{"formula": "1T-HfSe2", "case": "+1.6% uniaxial deformation along [1-100], cell otherwise fixed", "xc": "r2SCAN+D3(BJ)", "energy relative to the unstrained cell [meV/atom]": 2.480, "uniaxial stress, positive in tension [GPa]": 1.950}
{"formula": "HfCu2Zn", "sg": "Fm-3m", "xc": "PBEsol", "remark": "without LO-TO splitting", "highest zone-center phonon [cm⁻¹]": 196}